{"compound": "bare Ru(0001) surface", "system": "S atom (bonded to H and C, and to 2 Ru of the surface) of intact adsorbed HexSH, areal coverage of 0.99 per square nanometer", "method": "RPBE ΔSCF on r2SCAN+rVV10 geometries", "remark": "its lab check passed, but had no case like this; at best metastable, as a reacted form is lower", "binding energy of the S 2p3/2 photoemission line (zero at the Fermi level, calibrated using one measured line) [eV]": 163.97}
{"compound": "amorphous SiO2 with 4.1 OH per nm²", "system": "reaction O-[C4H12NSi]* + HfCp(OMe)3 → O-Hf(C5H5)(OMe)2* + [C4H12NSi]OMe (HfCp(OMe)3 = (cyclopentadienyl)trimethoxohafnium) at a full inhibitor layer of bis(dimethylamino)dimethylsilane (bound by SiMe2(NMe2)2 + H* → SiC4H12N* + C2H7N; 2.1 per nm²), 1.45 nm² cell", "method": "r2SCAN+rVV10", "remark": "an unconfirmed saddle; one patch of a glass that a learned potential made; the slab has a lower form", "shorter of the two Si-O distances involved in the reaction at the transition state [Å]": 1.78, "larger reactive Si-O separation at the transition state [Å]": 2.09, "shorter of the two Hf-O distances involved in the reaction at the transition state [Å]": 2.05, "larger reactive Hf-O separation at the transition state [Å]": 2.91}
{"compound": "amorphous InGaZnO4", "system": "O atom (neighbours Ga at 1.95 Å (which has 3 O), Ga at 1.96 Å (5 O), In at 2.06 Å (4 O); 2.37 Å from the defect) at an O vacancy (charge 0; the missing O was bonded to 2 In, 1 Ga and 1 Zn; nearest metals Ga at 1.4 Å, In at 2.0 Å, Zn at 2.5 Å, In at 2.7 Å and Zn at 3.2 Å), 1 eV broadening, energy scale calibrated to ZnO's measured peak", "method": "r2SCAN with a full core hole", "remark": "such values missed their lab check; a learned potential made the glass", "O K-edge absorption threshold (taken at a cross-section of 0.25 Mb) [eV]": 531.49, "normalized first moment of the O K-edge XAS spectrum over 528–548 eV [eV]": 538.72, "X-ray absorption peak energy Ep (O K edge, 1st of 3 peaks) [eV]": 533.4, "E_peak (O K-edge XAS, 2nd of 3 peaks) [eV]": 537.8, "O K-edge XANES peak position (peak 3 of 3) [eV]": 541.0}
{"compound": "Al", "space_group": "No. 225", "system": "Be on Al's site at the top of the slip by 1/6[11-2] on (111)", "method": "r²SCAN", "remark": "not checked against measurements", "ΔE_seg (site adjacent to the fault plane, nearest position, negative = segregation favored) [eV]": 0.006, "E_seg at the most stable site near the fault, negative for binding [eV]": -0.008, "Δγ per 1% of sites (dilute random solution estimate) [mJ/m²]": 0.8}
{"compound": "16-formula-unit cell of α-PbO2-phase TiO2 containing 1 Ga and 1 Ta in place of Ti atoms", "system": "relaxed to zero stress, lowest-energy configuration sampled", "method": "HSE06 on r2SCAN+rVV10 geometries", "remark": "the same calculation in r2SCAN+rVV10 missed its lab check; these methods wrongly put other TiO2 phases below rutile; the α-PbO2-type cell's phonons weren't tested", "relative energy (rutile = 0) [meV per formula unit]": -7.3}
{"compound": "gas-phase dissociation SiH2(SMe) → SiH2 + SMe", "method": "CCSD(T)//ωB97X-D3(BJ)", "remark": "not checked against measurements", "bond dissociation energy (BDE) at 0 K [eV]": 2.68}
{"compound": "Hf0.5Zr0.5O2 with the monoclinic P21/c structure and 6.25% cationic substitution by Ti", "system": "film constrained in plane to the (001) net of the polar phase, biaxially strained by +3%, own lowest-energy orientation, alloy modeled by one Hf15Zr15Ti2O64 SQS", "method": "r2SCAN+rVV10", "effective coordination number (ECN) of O": 3.4, "mean bond length around O [Å]": 2.129}
{"compound": "bare TiN(100)", "system": "reaction Mo(PhEt)2 → Mo(PhEt)* + PhEt* (Mo(PhEt)2 = bis(ethylbenzene)molybdenum), 1.16 nm² cell, gas at 10 Pa", "method": "transition-state theory on optB88-vdW//r2SCAN+rVV10", "remark": "r2SCAN+rVV10 missed its lab check on sticking probabilities; a by-product's leaving isn't counted; a structure isn't fully relaxed; crowded by its periodic images; from a constrained structure, not a true saddle; with estimated vibrations", "log10 of the net rate per site in s⁻¹ at 150 °C, ignoring competing reactions": -0.4, "log10 of the net rate per site in s⁻¹ at 250 °C, ignoring competing reactions": 0.1, "log10 of the net rate per site in s⁻¹ at 350 °C, ignoring competing reactions": -0.2, "log10 of the net rate per site in s⁻¹ at 450 °C, ignoring competing reactions": -0.3}
{"compound": "GaAs", "system": "vacancy on As's site, q = +3, defect density 1×10²⁰ cm⁻³, RTA at 300 K, without phonon-carrier scattering", "method": "HSE06 (partly with r2SCAN force constants) + T-matrix and Boltzmann transport", "remark": "the same calculation in r2SCAN missed its lab check on dopants that give free carriers; the defect's scattering is probably a little low; a lower structure may have been missed; this charge state may not be the stable one", "vibrational frequency below which modes carry 50% of the phonon heat flux [THz]": 1.2, "MFP below which phonons contribute 50% of the lattice thermal conductivity [nm]": 170}
{"compound": "TiSi2", "space_group": "Fddd", "system": "Ge on Si's site", "method": "r²SCAN", "remark": "not checked against measurements", "solution energy of Ge relative to bulk Ge and bulk Si [eV]": 0.32}
{"compound": "amorphous Si3N4, surface groups: 4.3 NH2/nm² + 4.3 NH/nm²", "system": "H2 adsorbed on a full inhibitor layer of hexafluoroacetylacetone (enol) (bound by Hhfac + NH2* → C5HO2F6* + NH3; 1.7 per nm²), lateral cell area 1.16 nm², under 10 Pa of gas", "method": "transition-state theory on r2SCAN+rVV10", "remark": "this method missed its lab check on layers' densities and losses; one patch of a glass that a learned potential made; the slab has a lower form", "log₁₀ of the equilibrium fractional surface coverage of the undissociated molecule at 250 °C, reactions excluded": -7.1}
{"compound": "m-ZrO2", "system": "vacancy-chlorine pair (V_O–Cl_O), charge -2, spin 1/2, on the O site with 4 Zr at a mean 2.21 Å and the O site with 3 Zr at a mean 2.09 Å, about C1 symmetry, nucleus: Zr with 7 O at 2.05 to 2.40 Å, 5.65 Å from the atom with the most spin", "method": "DD-PBE0 on HSE06 geometries", "remark": "not checked against measurements", "CQ(⁹¹Zr) [MHz]": 23.2}
{"compound": "amorphous In-Ga-Zn oxide (In:Ga:Zn = 4:1:1)", "system": "O atom (bonded to 2 In and 2 Ga at 1.86 to 2.33 Å), defect-free, quenched sample 1", "method": "LAK on r2SCAN geometries", "remark": "such values missed their lab check; a learned potential made the glass", "¹⁷O quadrupole coupling constant (C_Q) [MHz]": -2.23}
{"compound": "an adlayer of atomic N on Si-terminated ZrSi2(021) (axes c < a < b)", "system": "0.92 nm² cell", "method": "RPBE//rev-vdW-DF2", "remark": "not checked against measurements; the surface itself rearranges; lies above a mixture of thinner and denser layers in rev-vdW-DF2; may be far too high, as forms that rebuild the surface were set aside", "mean reaction energy per adsorbate for forming the adlayer from N2(g), at 13.1 nm⁻² [eV]": -0.48}
{"compound": "interstitial H near the interface of amorphous Al2O3 on β-Ga2O3(-201)", "system": "on the a-Al2O3 side, 1.2 Å from interface 2, bonds: 1 O at charge +1, 1 Ga at charge -1", "method": "HSE", "remark": "one site in one model", "net spin magnetic moment in charge state +1 [μB]": 0.00, "nearest-neighbour distance of the H atom (H–O), q = +1 [Å]": 0.969, "intrinsic atomic orbital (IAO) partial charge of H in charge state +1 [e]": 0.41}
{"compound": "wurtzite CoO(0001) with 5.7 bridging OH per nm² (a model of cobalt's native oxide)", "system": "reaction Mo(NMe2)4 → Mo(NMe2)3* + NMe2* (with further changes of bonds; Mo(NMe2)4 = tetrakis(dimethylamido)molybdenum), 1.40 nm² cell", "method": "r2SCAN+rVV10", "remark": "this method missed its lab check on barriers", "saddle-point energy relative to the isolated reactants [eV]": -1.24}
{"compound": "NH2NH adsorbed on W(110)", "method": "rev-vdW-DF2", "shortest N–W bond length between adsorbate and surface [Å]": 2.15, "N–H bond length in the adsorbate [Å]": 1.03, "internal N-N bond length of the adsorbate [Å]": 1.47}
{"compound": "gas-phase reaction Mo((CH3)3CN)2Cl2 → Mo((CH3)3CN)(NH)Cl2 + CH3C(CH2)CH3", "method": "PBE0-D3(BJ)", "remark": "not checked against measurements", "ΔrH(298 K) [kJ/mol]": 113.3, "entropy of reaction at 298 K and 1 bar [J/(mol K)]": 190}
{"compound": "rupture of the silicon–carbon bond of the low-k organosilicate model compound SiF3-CH3 by the F⁻ anion in an aqueous medium", "system": "1 further explicit water, etchant at 1 mol/L, associative path", "method": "ωB97M-V/SMD//B3LYP-D4", "remark": "this method missed its lab check; with so few waters the separated reactants lie too high, so the etchant seems too reactive", "relative Gibbs energy of the pre-reactive complex (25 °C, separated reactants as zero) [kJ/mol]": 29.9, "relative Gibbs energy of intermediate 1 (adduct, 25 °C, separated reactants = 0) [kJ/mol]": -46.8, "ΔG of the second intermediate vs. separated reactants (adduct, 25 °C) [kJ/mol]": -13.2, "Gibbs energy of the third transition state relative to the separated reactants (Si-C breaks and H transfer, 25 °C) [kJ/mol]": 83.8, "G(product complex) − G(separated reactants) at 25 °C [kJ/mol]": -144.1}
{"compound": "gaseous Hacac⁺", "system": "doublet, cation of: acetylacetone (enol)", "method": "ωB97X-D3(BJ)", "Hirshfeld charge q of the O atom without O–H bonds [e]": -0.13, "lowest net spin Nα − Nβ on one CH3 group (Hirshfeld partitioning)": 0.00, "maximum Hirshfeld α − β electron population of any one CH3 group": 0.02, "lowest Hirshfeld spin population on one C atom that bears no H": 0.01, "highest Hirshfeld spin population on one C atom that bears no H": 0.07, "integrated spin density on the OH fragment (Hirshfeld partitioning)": 0.14}
{"compound": "clean Si(001)-2×1", "system": "reaction C (adatom) + Si (top layer) → C (top layer) + Si (adatom) (incorporation of an adatom), 2.36 nm² cell", "method": "r2SCAN+rVV10", "remark": "not checked against measurements", "E_inc (negative = favorable) [eV]": -0.66}
{"compound": "aqueous deprotonation reaction [Zn(CH2N5)(H2O)5]⁺ → [Zn(CH2N5)(OH)(H2O)2] + H⁺ + 2 H2O", "system": "ligand, in any protonation state: 5-aminotetrazolate", "method": "ωB97M-V/C-PCM//B3LYP-D4 with no outer waters and a literature proton hydration energy", "remark": "the same calculation in ωB97M-V/SMD missed its lab check", "acid ionization constant (pK_a) at 25 °C": 7.3}
{"compound": "the reaction AlHBr2* → AlBr2* + H* on Al-terminated γ-TiAl(110)", "method": "optB88-vdW//rev-vdW-DF2", "remark": "this method puts whole depositions too far uphill", "reaction energy for separately adsorbed reactants and products [eV]": -0.42}
{"compound": "gaseous tris(dimethylamido)aluminium dimer ([Al(NMe2)3]2)", "system": "N atom (bonded to 2 C and Al; one of 4 alike), free gas-phase molecule", "method": "r2SCAN+rVV10", "N–C bond length [Å]": 1.44, "N–Al bond length [Å]": 1.80}
{"compound": "aqueous cleavage of the Si-H bond of Si-H on the dimer of a nine-atom cage cut from Si(100) and capped with H (a cluster model of silicon) by HF2⁻", "system": "3 additional explicit water molecules, 1 M etchant, associative mechanism", "method": "LC-ωPBE-D3(BJ)/SMD//B3LYP-D4", "remark": "this method missed its lab check", "relative Gibbs energy of the pre-reactive complex (25 °C, separated reactants as zero) [kJ/mol]": 30.5, "Gibbs energy of activation Δ‡G for TS1 measured from the isolated reactants (formation of the Si-F bond, 25 °C) [kJ/mol]": 96.3, "Gibbs energy of the addition intermediate at 25 °C measured from the isolated reactants [kJ/mol]": 72.7, "free energy of the Si–H cleavage/H-transfer transition state TS2 at 25 °C relative to the reactants at infinite separation [kJ/mol]": 122.3, "G(product complex) − G(separated reactants) at 25 °C [kJ/mol]": -4.3}
{"compound": "amorphous mixed oxide of indium, gallium and zinc in the atomic proportions 2:1:1", "system": "O atom (of a hydroxyl; neighbours Ga at 1.94 Å (which has 5 O), In at 2.20 Å (6 O); H at 0.985 Å; 0.99 Å from the defect) at interstitial H (charge -1; as a hydroxyl; nearest metals Ga at 2.5 Å, Ga at 2.6 Å, In at 2.7 Å, In at 2.7 Å and In at 2.8 Å)", "method": "r²SCAN", "remark": "such values missed their lab check; a learned potential made the glass; metals trap two of the electrons, and in HSE06 such forms are almost never as stable as charge +1; includes a lasting rearrangement of the glass", "¹⁷O quadrupole coupling constant (C_Q) [MHz]": -4.57, "asymmetry parameter of the nuclear quadrupole interaction": 0.75}
{"compound": "surface reaction CHNH2_ads → CNH2_ads + H_ads on Ti5Si3(0001), Si/Ti termination", "method": "RPBE//rev-vdW-DF2", "remark": "not checked against measurements; the program warned about an electronic state; its magnetic state may differ from rev-vdW-DF2's", "reaction energy for separately adsorbed reactants and products [eV]": -0.81}
{"compound": "amorphous Al2O3 with 7.2×10¹⁴ OH/cm²", "system": "reaction O-H* + MoO2Cl2 → O-MoO2Cl* + HCl at a full inhibitor layer of bis(dimethylamino)dimethylsilane (bound by SiMe2(NMe2)2 + H* → SiC4H12N* + C2H7N; 1.8 per nm²), less one molecule per cell,, lateral cell area 1.11 nm², under 10 Pa of gas", "method": "transition-state theory on rev-vdW-DF2//r2SCAN+rVV10", "remark": "not checked against measurements; one patch of a glass that a learned potential made; the slab has a lower form; with estimated vibrations", "Arrhenius activation energy of the reaction from the adsorbed state at 400 °C [eV]": 0.65, "log k (base 10, k in s⁻¹) for the surface reaction from the adsorbed state at 400 °C": 8.4, "log10 of the back-reaction rate constant in s⁻¹ at 400 °C": 8.7, "EA (Arrhenius) for volatile product desorption at 400 °C [eV]": 0.41, "log10[k_des(product) (s⁻¹)] at 400 °C": 12.4, "log10 of the reaction probability at 400 °C": -0.5}
{"compound": "Si", "system": "hydrogen at an interstitial site (H_i), net magnetization 1 μB (q = 0), 0 μB (q = -1), metastable geometry for q = 0", "method": "HISS", "remark": "one charge is never the lowest (negative U)", "offset ΔQ of the potential energy curve minima for charge states 0 and -1 [amu^½ Å]": 1.47, "maximum atomic displacement between charge states 0 and -1 [Å]": 0.25}
{"compound": "non-polar orthorhombic (Pbcn) Hf0.5Zr0.5O2 with Sc on 12.5% of the cation sites and Ta on 12.5% of the cation sites", "system": "stress-free, one quasi-random Hf12Zr12Sc4Ta4O64 cell", "method": "GGA-PBEsol", "remark": "not checked against measurements", "energy relative to the polar o-phase (Pca2_1) [meV per formula unit]": 52.1}
{"compound": "InP", "system": "phosphorus self-interstitial (P_i), charge 0, spin 1/2, about Cs symmetry, nucleus: P with 1 P at 2.13 Å and 3 In at 2.45 to 2.94 Å, part of the defect and with the most spin", "method": "HSE", "remark": "the isotropic part lacks core polarization", "isotropic ³¹P hyperfine coupling constant [MHz]": 42.8, "anisotropic part of the ³¹P hyperfine tensor, (A∥ − a_iso)/2 [MHz]": 191}
{"compound": "gaseous GeF4", "system": "name: germanium tetrafluoride", "method": "r2SCAN-D4//ωB97X-D3(BJ)", "remark": "this method's mean absolute error is over its lab check's limit", "vertical ionization energy [eV]": 14.57}